Calculated properties

Zr6CO2 in No. 162 by N12 → DOS within ~0.2 eV of EF 0.914 states/eV per atom
K2MnI3Cl3 in Fmm2 by PET-OMat-S (machine-learned potential) → E_f -1.3 eV/atom
LaSi2TaO8 in No. 82, Ta_{Si}^0 defect (site 2 of 2), 24-atom cell by DFT-HSE06 → calculated largest Eg near the Fermi energy 3.815 eV, calculated energy gap between occupied and unoccupied states 0.104 eV, total magnetization of the cell 1 μB, largest atomic spin magnetic moment 0.241 μB
Co2AlSi in Fm-3m, neutral Si-on-Co antisite, 32-atom cell by DFT-HSE06 → DOS within ~0.4 eV of EF 0.175 states/eV per atom, spin polarization near the Fermi level 8.42 %, total magnetization of the cell 12.05 μB, largest atomic spin magnetic moment 1.029 μB